According to optB88-vdW on rev-vdW-DF2 geometries, an ordered monolayer of the sulfonic acid C4H10O3S (R-SO3H → RSO3* + H*, R = butyl, H* on a surface anion) on bare RuO2(110) (5.1 molecules per nm², 2 per cell) (remark: this kind of calculation missed its lab check; r2SCAN+rVV10's magnetism here may be an artefact; such changes were mostly too negative; noisy by about 0.05 eV; not every molecule is bonded to the surface; without spin, though the layer may be magnetic) has a work function difference (coated minus uncoated) of 0.36 eV.

At the optB88-vdW on rev-vdW-DF2 geometries level, an ordered monolayer of the phosphonic acid C6H7O3P (R-PO(OH)2 → RPO3H* + ½ H2, R = phenyl) on clean rhodium (111) surface (packing density 4.6 molecules/nm², 2 per supercell) (remark: this kind of calculation missed its lab check; such changes were mostly too negative; noisy by about 0.05 eV) shows a work function difference (coated minus uncoated) of -2.34 eV.

According to optB88-vdW on rev-vdW-DF2 geometries, an ordered monolayer of the phosphonic acid C12H11O3P (R-PO(OH)2 → RPO3H* + H*, R = biphenyl-4-yl, H* on a surface anion) on bare m-ZrO₂(1̄11) surface (packing density 2.25 molecules/nm², 1 per supercell) (remark: this kind of calculation missed its lab check; such changes were mostly too negative; protons moved, so the layer isn't quite the equation's product) has a ΔWF upon coating (vacuum-level offset, band bending not included) of -1.28 eV.

According to r²SCAN+rVV10 on rev-vdW-DF2 geometries, an ordered monolayer of the sulfonic acid C12H26O3S (R-SO3H → RSO3* + H*, R = dodecyl, H* on a surface anion) on bare AlN(101̄0) surface (packing density 3.24 molecules/nm², 1 per supercell) (remark: this kind of calculation missed its lab check; such changes were mostly too negative) has a ΔWF upon coating (vacuum-level offset, band bending not included) of -0.65 eV.

At the rev-vdW-DF2 level, an ordered monolayer of the carboxylic acid C9H18O2 (R-COOH → RCOO* + H*, R = octyl, H* on a surface anion) on clean h-La₂O₃(0001) surface (packing density 4.99 molecules/nm², 2 per supercell) (remark: this kind of calculation missed its lab check; such changes were mostly too negative; includes a rearrangement of the surface) shows a ΔWF upon coating (vacuum-level offset, band bending not included) of -0.53 eV.

At the BEEF-vdW on rev-vdW-DF2 geometries level, an ordered monolayer of the alkyne C20H38 (R-C≡CH → RCC* + ½ H2, R = octadecyl) on clean aluminum (111) surface (packing density 4.84 molecules/nm², 1 per supercell) (remark: this kind of calculation missed its lab check; such changes were mostly too negative; a thicker slab binds a little more weakly) shows a work function difference (coated minus uncoated) of -1.39 eV.

According to rev-vdW-DF2, an ordered monolayer of the sulfonic acid C10H5F17O3S (R-SO3H → RSO3* + ½ H2, R = 1H,1H,2H,2H-perfluorodecyl) on clean copper (100) surface (packing density 2.63 molecules/nm², 1 per supercell) (remark: this kind of calculation missed its lab check; such changes were mostly too negative) has a work function difference (coated minus uncoated) of 0.09 eV.

At the r²SCAN+rVV10 on rev-vdW-DF2 geometries level, an ordered monolayer of the carboxylic acid C7H6O2 (R-COOH → RCOO* + H*, R = phenyl, H* on a surface anion) on uncovered (110) surface of SnO₂ with the rutile structure (packing density 2.33 molecules/nm², 1 per supercell) (remark: this kind of calculation missed its lab check; sensitive to the slab's thickness; such changes were mostly too negative) shows a ΔWF upon coating (vacuum-level offset, band bending not included) of -2.57 eV.

According to r²SCAN+rVV10 on rev-vdW-DF2 geometries, an ordered monolayer of the alcohol C12H26O (R-OH → RO* + ½ H2, R = dodecyl) on clean tantalum (110) surface (packing density 3.72 molecules/nm², 2 per supercell) (remark: this kind of calculation missed its lab check; such changes were mostly too negative) has a work function difference (coated minus uncoated) of -2.26 eV.

At the optB88-vdW on rev-vdW-DF2 geometries level, an ordered monolayer of the aminosilane C15H33NSi (O-H* + R-SiMe2(NMe2) → O-SiMe2R* + HNMe2, R = undec-10-enyl) on 4H-SiC(0001) slab whose top Si atoms each carry one OH (packing density 2.44 molecules/nm², 1 per supercell) (remark: this kind of calculation missed its lab check; on the hexagonally stacked one of this polytype's two terraces; such changes were mostly too negative; the uncoated slab has two close forms, which differ in work function) shows a ΔWF upon coating (vacuum-level offset, band bending not included) of -0.01 eV.

According to rev-vdW-DF2, an ordered monolayer of the phosphonic acid C12H24F3O3P (R-PO(OH)2 → RPO3H* + H*, R = 12,12,12-trifluorododecyl, H* on a surface anion) on clean TiO₂ anatase (101) (packing density 3.88 molecules/nm², 3 per supercell) (remark: this kind of calculation missed its lab check; such changes were mostly too negative; protons moved, so the layer isn't quite the equation's product) has a ΔWF upon coating (vacuum-level offset, band bending not included) of -0.43 eV.

At the rev-vdW-DF2 level, an ordered monolayer of the amine C12H27N (R-NH2 → RNH2*, R = dodecyl) on clean titanium (0001) surface (packing density 4.49 molecules/nm², 1 per supercell) (remark: this kind of calculation missed its lab check; r2SCAN+rVV10's magnetism here may be an artefact; such changes were mostly too negative; without spin, though the layer may be magnetic) shows a work function difference (coated minus uncoated) of -2.66 eV.

According to BEEF-vdW on rev-vdW-DF2 geometries, an ordered monolayer of the carboxylic acid C12H25NO2 (R-COOH → RCOO* + H*, R = 11-aminoundecyl, H* on a surface anion) on bare GaN(10-10) (4.06 molecules per nm², 2 per cell) (remark: this kind of calculation missed its lab check; such changes were mostly too negative) has a ΔWF upon coating (vacuum-level offset, band bending not included) of -0.71 eV.

At the optB88-vdW on rev-vdW-DF2 geometries level, an ordered monolayer of the thiol C18H38S (R-SH → RS* + H*, R = octadecyl, H* on a surface anion) on bare tetragonal SrTiO3(001), TiO2-ended (3.3 molecules per nm², 1 per cell) (remark: this kind of calculation missed its lab check; such changes were mostly too negative) shows a ΔWF upon coating (vacuum-level offset, band bending not included) of 0.17 eV.

According to optB88-vdW on rev-vdW-DF2 geometries, an ordered monolayer of the thiol C6H5F9S (R-SH → RS* + H*, R = 1H,1H,2H,2H-perfluorohexyl, H* on a surface anion) on bare wurtzite ZnO(10-10) (2.39 molecules per nm², 2 per cell) (remark: this kind of calculation missed its lab check; such changes were mostly too negative) has a ΔWF upon coating (vacuum-level offset, band bending not included) of -0.06 eV.

According to optB88-vdW on rev-vdW-DF2 geometries, an ordered monolayer of the carboxylic acid C12H25NO2 (R-COOH → RCOO* + ½ H2, R = 11-aminoundecyl) on bare RuAl(110) (5.32 molecules per nm², 2 per cell) (remark: this kind of calculation missed its lab check; r2SCAN+rVV10's magnetism here may be an artefact; such changes were mostly too negative; noisy by about 0.05 eV) has a work function difference (coated minus uncoated) of -1.87 eV.

According to r²SCAN+rVV10 on rev-vdW-DF2 geometries, an ordered monolayer of the thiol C12H26S (R-SH → RS* + ½ H2, R = dodecyl) on bare Ni(111) (3.85 molecules per nm², 1 per cell) (remark: this kind of calculation missed its lab check; such changes were mostly too negative) has a work function difference (coated minus uncoated) of -1.89 eV.

According to rev-vdW-DF2, an ordered monolayer of the carboxylic acid C7H6O2 (R-COOH → RCOO* + ½ H2, R = phenyl) on clean iridium (111) surface (packing density 4.49 molecules/nm², 2 per supercell) (remark: this kind of calculation missed its lab check; such changes were mostly too negative) has a work function difference (coated minus uncoated) of -2.34 eV.

According to BEEF-vdW on rev-vdW-DF2 geometries, an ordered monolayer of the phosphonic acid C18H39O3P (R-PO(OH)2 → RPO3* + H2, R = octadecyl) on clean silver (111) surface (packing density 3.47 molecules/nm², 1 per supercell) (remark: this kind of calculation missed its lab check; such changes were mostly too negative) has a work function difference (coated minus uncoated) of 0.39 eV.

At the rev-vdW-DF2 level, an ordered monolayer of the carboxylic acid C13H26O2 (R-COOH → RCOO* + ½ H2, R = dodecyl) on bare CoSi2(111), ending in a Si-Co-Si trilayer (5.47 molecules per nm², 2 per cell) (remark: this kind of calculation missed its lab check; such changes were mostly too negative; includes a rearrangement of the surface) shows a work function difference (coated minus uncoated) of -1.93 eV.

At the r²SCAN+rVV10 on rev-vdW-DF2 geometries level, an ordered monolayer of the carboxylic acid C9H18O2 (R-COOH → RCOO* + ½ H2, R = octyl) on bare tetragonal W2N(001), of the β-Mo2N type (5.46 molecules per nm², 1 per cell) (remark: this kind of calculation missed its lab check; such changes were mostly too negative) shows a work function difference (coated minus uncoated) of -1.50 eV.

At the optB88-vdW on rev-vdW-DF2 geometries level, an ordered monolayer of the amine C12H27N (R-NH2 → RNH2*, R = dodecyl) on bare Pt(111) (4.28 molecules per nm², 2 per cell) (remark: this kind of calculation missed its lab check; such changes were mostly too negative; noisy by about 0.05 eV) shows a work function difference (coated minus uncoated) of -3.42 eV.

At the r²SCAN+rVV10 on rev-vdW-DF2 geometries level, an ordered monolayer of the amine C6H7N (R-NH2 → RNH2*, R = phenyl) on bare Pd(111) (3.81 molecules per nm², 2 per cell) (remark: this kind of calculation missed its lab check; r2SCAN+rVV10's magnetism here may be an artefact; such changes were mostly too negative) shows a work function difference (coated minus uncoated) of -2.15 eV.

According to BEEF-vdW on rev-vdW-DF2 geometries, an ordered monolayer of the carboxylic acid C19H38O2 (R-COOH → RCOO* + H*, R = octadecyl, H* on a surface anion) on uncovered β-Ga₂O₃ (010) surface (packing density 2.91 molecules/nm², 2 per supercell) (remark: this kind of calculation missed its lab check; such changes were mostly too negative) has a ΔWF upon coating (vacuum-level offset, band bending not included) of -1.45 eV.